Calculated properties

Ni3Pd3FeMn in #38, biaxially strained by +3% in the (001) plane by RPBE => computed bandgap 0.00 eV
PtHfS2Se2 in #156, under uniaxial strain of +1% in the [1-100] direction by PBE0@PBE => computed bandgap 1.81 eV
HfO2 in Pca21, +1% uniaxial strain along [100] by HSE06@PBE => computed bandgap 6.30 eV; vs lab value: unstrained HfO2 (monoclinic, P21/c): band gap 5.8 eV
SnSi3 in #156, biaxially strained by +0.8% in the (0001) plane by HSE06 hybrid DFT => computed bandgap 0.47 eV
nantokite (CuCl), sphalerite-type input structure by DFT (PBEsol) => computed bandgap 0.54 eV; vs lab value: band gap 3.4 eV (direct)
Zr2SrBaO6 in #25, under uniaxial strain of +1.5% in the [001] direction by r2SCAN meta-GGA => computed bandgap 3.92 eV
Sb2SSeTe in #160, biaxially strained by +1.5% in the (0001) plane by GW (G0W0@PBE) => computed bandgap 0.49 eV
AlGaIn2O6 in #8, biaxially strained by -1% in the (001) plane by PBE0@PBE => computed bandgap 3.73 eV
RuTaBa2O6 in #123 by rSCAN => computed bandgap 0.00 eV
SnSi3CGe3 in #8, biaxially strained by +1.5% in the (100) plane by DFT (PBEsol) => computed bandgap 0.00 eV
Ge2STe in #8, biaxially strained by +2% in the (001) plane by GW (G0W0@PBE) => computed bandgap 0.31 eV
Ga3P2As in #9, biaxially strained by -1% in the (001) plane by DFT (PBE) => computed bandgap 1.09 eV